With r2SCAN+SOC, we obtain for conduction-band electrons in HoTlS2 [R-3m, #166] a Seebeck coefficient (1e+18 cm⁻³ doping, 600 K) of -693 μV/K, a Seebeck coefficient (1e+19 cm⁻³ doping, 600 K) of -495 μV/K, a Seebeck coefficient (1e+20 cm⁻³ doping, 600 K) of -298 μV/K and a Seebeck coefficient (1e+21 cm⁻³ doping, 600 K) of -119 μV/K. Calculations on conduction-band electrons in VZnAsO6 [P-31c, #163] with r2SCAN+SOC yield a Seebeck coefficient (1e+18 cm⁻³ doping, 600 K) of -677 μV/K, a Seebeck coefficient (1e+19 cm⁻³ doping, 600 K) of -479 μV/K, a Seebeck coefficient (1e+20 cm⁻³ doping, 600 K) of -288 μV/K and a Seebeck coefficient (1e+21 cm⁻³ doping, 600 K) of -141 μV/K. With r2SCAN+SOC, we obtain for conduction-band electrons in SnBa2SbAs [P21/m, #11] (remark: The undoped crystal's own electrons and holes change the coefficient by 10 μV/K or more up to 10¹⁸ per cm³ at 300 K, up to 10¹⁹ at 600 K and up to 10¹⁹ at 900 K, and the second set's often at heavier doping and lower temperature too. Those values hang on the gap, and on giving electrons and holes the same relaxation time. r2SCAN usually makes a gap too narrow. HSE06 gives these bands a gap of 0.28 eV) a Seebeck coefficient (1e+18 cm⁻³ doping, 600 K) of -114 μV/K, a Seebeck coefficient (1e+19 cm⁻³ doping, 600 K) of -155 μV/K and a Seebeck coefficient (1e+20 cm⁻³ doping, 600 K) of -100 μV/K. Calculations on holes in Cu2ScGaO4 [P-3m1] with HSE06+SOC yield a Seebeck coefficient (1e+18 cm⁻³ doping, 600 K) of 849 μV/K, a Seebeck coefficient (1e+19 cm⁻³ doping, 600 K) of 650 μV/K, a Seebeck coefficient (1e+20 cm⁻³ doping, 600 K) of 452 μV/K and a Seebeck coefficient (1e+21 cm⁻³ doping, 600 K) of 252 μV/K. With HSE06+SOC, we obtain for p-type carriers in Be2Sr3O5 [P21/c, #14] a Seebeck coefficient (1e+18 cm⁻³ doping, 600 K) of 754 μV/K, a Seebeck coefficient (1e+19 cm⁻³ doping, 600 K) of 556 μV/K, a Seebeck coefficient (1e+20 cm⁻³ doping, 600 K) of 359 μV/K and a Seebeck coefficient (1e+21 cm⁻³ doping, 600 K) of 175 μV/K. With r2SCAN+SOC, we obtain for conduction-band electrons in HgC4N2H4Cl2 [C2/m, #12] a Seebeck coefficient (1e+18 cm⁻³ doping, 600 K) of -660 μV/K, a Seebeck coefficient (1e+19 cm⁻³ doping, 600 K) of -462 μV/K, a Seebeck coefficient (1e+20 cm⁻³ doping, 600 K) of -267 μV/K and a Seebeck coefficient (1e+21 cm⁻³ doping, 600 K) of -96 μV/K. Calculations on conduction-band electrons in hexagonal caesium cadmium bromide with HSE06+SOC yield a Seebeck coefficient (1e+18 cm⁻³ doping, 600 K) of -444 μV/K, a Seebeck coefficient (1e+19 cm⁻³ doping, 600 K) of -250 μV/K and a Seebeck coefficient (1e+20 cm⁻³ doping, 600 K) of -91 μV/K. Calculations on p-type carriers in sodium hydrogen phosphoramidate (NaPO3NH3) [P63, #173] with r2SCAN+SOC (remark: The holes are so heavy that they may hop rather than move in bands, which the calculation assumes) yield a Seebeck coefficient (1e+18 cm⁻³ doping, 600 K) of 835 μV/K, a Seebeck coefficient (1e+19 cm⁻³ doping, 600 K) of 637 μV/K, a Seebeck coefficient (1e+20 cm⁻³ doping, 600 K) of 438 μV/K and a Seebeck coefficient (1e+21 cm⁻³ doping, 600 K) of 238 μV/K.